- F4K2Sr [Pbam]: r2SCAN V/N 18.9 A^3/atom
- Mo2Sc5 [I4/mmm]: r2SCAN worst-axis ρ0λ 281 ×10⁻¹⁶ Ω m²